O3-NaCrO2 [R-3m] (on the lattice of NaMoO2) was studied in DFT-LDA, where its net moment equals 0.7 μB/atom.

Within r2SCAN+SOC, Hf$_{2}$W$_{5}$N$_{7}$ [C2/m] (remark: doubtful: it includes the strain energy of another functional's geometry) is found to have an energy of formation of -0.5 eV/atom.

ScInN2 [P4/mmm] was studied in WC (remark: doubtful), where its hole mass (harmonic mean over directions) equals 0.505 m_e.

FeCoB$_{2}$ [Amm2] (uniaxial strain ε = -2% along [100]) was studied in GGA-PBE, where its net moment equals 0.2 μB/atom.

HgC$_{2}$Se$_{2}$ [Pc] was studied in PET-OMAD-S (machine-learned potential), where its energy of formation equals 0.6 eV/atom.

LaPb$_{2}$TaO$_{6}$ [Pmm2] was studied in r²SCAN (remark: doubtful), where its hole mass (harmonic mean over directions) equals 0.987 m_e.

Within GGA-PBEsol, CuIn [R-3m] (at 10 GPa) is found to have a density of states within about 0.2 eV of the Fermi level of 0.337 states/eV per atom and a mean Fermi velocity of 11.76 10⁵ m/s.

cubic HfO2 [Fm-3m] was studied in GGA-PBEsol, where its energy of formation equals -3.6 eV/atom. In the lab, HfO2 (monoclinic, P21/c) shows a formation enthalpy of -1113 kJ/mol, or -3.8457 eV/atom (298 K).